| Compound | Symmetry | Case | Method | Remark | Result |
|---|---|---|---|---|---|
| Y3PdNiCuAl3 | P3 | neutral Y-on-Al antisite, 27-atom cell | HSE | - | density of electronic states g(E) within roughly 0.4 eV on either side of the Fermi level 0.502 states/eV per atom |
| orthorhombic PtCu5Zn6 | No. 71 | - | HSE | - | calculated band gap 0.00 eV |
| orthorhombic WCr2BiO8 | No. 65 | neutral point defect W_Cr, 24-site supercell, all Δμ = 0 relative to the elemental phases | OFR2 | doubtful: it includes the strain energy of another functional's geometry | formation energy -0.15 eV |
| Pt2Pd8Bi | C2/m | (100) surface, 20.7 Å film | GGA-PBEsol | - | specific surface energy 2.24 J/m^2 |
| BaLaTe2 | R-3m | (11-20) surface, 7.0 Å film | rMS-RPBEl | - | density of electronic states g(E) within roughly 0.2 eV on either side of the Fermi level 0.518 states/eV per atom |
| orthorhombic LaCoPbGeSi | No. 44 | - | GGA-PBEsol | - | bulk modulus B_0 92 GPa |
| orthorhombic BaSr5ZrO8 | No. 71 | - | r²SCAN | - | Voigt–Reuss–Hill shear modulus 55.03 GPa; Young's modulus E in the Hill approximation 137.3 GPa; E_mix (ref. Sr6ZrO8 and Ba6ZrO8, both Fm-3m) 13.52 meV/atom; Poisson's ratio from the Hill-averaged bulk and shear moduli 0.247; longitudinal sound speed in the polycrystalline material 5.801 km/s; aggregate shear-wave velocity V_S 3.361 km/s |
| WMo3Se5Te3 | Pm | neutral Mo vacancy (site 2 of 3), 24-atom cell | rVV10 | - | calculated energy separation between the highest filled and lowest empty states 0.000 eV |
| hexagonal U2Co3Si | No. 194 | (10-10) surface, t_film = 8.7 Å | LDA | - | electron work function 3.73 eV |
| tetragonal Ti2NbGe2 | No. 127 | (100) surface, t_film = 13.6 Å | HSEsol | - | density of electronic states g(E) within roughly 0.2 eV on either side of the Fermi level 0.509 states/eV per atom |
| ThCr2Si2-type HoFe2Si2 | I4/mmm | - | GGA-PBEsol | - | formation energy -0.72 eV per atom |
| YScCu | I4mm | - | GGA-PBEsol | - | bulk modulus B_0 65 GPa |
| tetragonal V4WIr5 | No. 123 | (110) surface, t_film = 3.9 Å | r²SCAN | - | specific surface energy 3.18 J/m^2 |
| tetragonal NiCu3 | No. 123 | (110) surface, t_film = 5.3 Å | mBEEF | - | electron work function 4.74 eV |
| tetragonal SrAcO2I | No. 107 | - | GGA-PBEsol | - | calculated maximum bandgap in the neighbourhood of the Fermi energy 3.064 eV; calculated energy separation between the highest filled and lowest empty states 3.064 eV |
| tetragonal MgVGe | No. 129 | neutral point defect Ge_i, 24-site supercell, all Δμ = 0 relative to the elemental phases | r2SCAN+D3(BJ) | - | formation energy 2.61 eV |
| monoclinic Pt3Ni7 | No. 12 | (100) surface, t_film = 12.8 Å | r²SCAN | - | average nearest-neighbor distance ⟨d_NN⟩ 2.518 Å; vertical distance between the film's topmost and bottommost nuclei 11.47 Å; minimum nearest-neighbour distance 2.467 Å |
| monoclinic Cs2BaCd2Se4 | No. 12 | - | GGA-PBEsol | - | lowest optical-branch frequency at the BZ center (negative for an imaginary mode) 34.93 cm-1 |
| orthorhombic ordered Mg0.4Cd0.6Se0.4Te0.6 | No. 44 | (100) surface, t_film = 6.7 Å | LDA | doubtful: it includes the strain energy of another functional's geometry | specific surface energy 0.47 J/m^2 |
| tetragonal BiSbOS2 | No. 129 | point defect P_S (1-fold site), with 25% phosphorus | rVV10 | doubtful: the moment doesn't fit the electron count, so bands are partly filled on this k-mesh | total spin magnetic moment of the cell 0.836 μ_B; maximum spin magnetic moment on a single atom 0.384 μ_B |
| Ba3CaO4 | Pm-3m | - | LDA | doubtful: the cell and its end members may not have kept one structure | E_mix (ref. BaO and CaO, both Fm-3m) 134.8 meV/atom |
| tetragonal SrGaAlS4 | No. 125 | - | GGA-PBEsol | - | bulk modulus B_0 39 GPa |
| trigonal CaLaAl2Si2 | No. 164 | neutral point defect Ca_i, 24-site supercell, all Δμ = 0 relative to the elemental phases | MACE-MPA-0 (machine-learned potential) | - | formation energy 2.41 eV |
| tetragonal MgTaRh2 | No. 123 | - | r2SCAN-L | - | atomic volume 15.7 A^3/atom |
| rhombohedral Cs3RhF6 | No. 148 | neutral point defect Rh_i, supercell of 30 atoms | HSE | - | calculated maximum bandgap in the neighbourhood of the Fermi energy 1.504 eV; calculated energy separation between the highest filled and lowest empty states 1.504 eV; total spin magnetic moment of the cell 1 μ_B; maximum spin magnetic moment on a single atom 0.971 μ_B |
| hexagonal LaGaAl | No. 194 | point defect Ge_Al, 1 in every 8 substituted | BEEF-vdW | - | density of electronic states g(E) within roughly 0.4 eV on either side of the Fermi level 0.590 states/eV per atom |
| trigonal Hf3Zr3VBi2 | No. 157 | neutral point defect Vac_Zr, 27-site supercell, all Δμ = 0 relative to the elemental phases | GGA-PBEsol | - | formation energy 2.43 eV |
| monoclinic AgSn2Sb3 | No. 9 | - | optB88-vdW | - | density of electronic states g(E) within roughly 0.4 eV on either side of the Fermi level 0.181 states/eV per atom |
| rhombohedral ScZrN2 | No. 166 | (11-20) surface, t_film = 6.4 Å | HSE12s | - | calculated band gap 0.00 eV |
| trigonal Ba2NiPtO6 | No. 156 | - | GGA-PBEsol | - | formation energy -1.69 eV per atom |
| Pt3O4 | Pm-3n | (111) surface, 8.1 Å film | r²SCAN | - | electron work function 5.54 eV |
| Sc4GaGeC2 | P-6m2 | (11-20) surface, 6.5 Å film | GGA-PBEsol | doubtful | density of electronic states g(E) within roughly 0.2 eV on either side of the Fermi level 0.500 states/eV per atom |